Calculated properties

| formula | space group | system | method | remark | theoretical band gap [eV] |
|---|---|---|---|---|---|
| Ba₂CaIn₂Sb₄ (barium calcium indium antimonide) | C2/m, #12 | (010) slab, film 7.7 angstroms in thickness | HSEsol+SOC | - | 0.00 |
| Zr₂TiSe₆ (zirconium titanium selenide) | P3̄1m, #162 | sheet, 1-layer slab | vdW-DF3-opt2 | doubtful: the gap is so narrow that the bands may be crossed or inverted | 0.07 |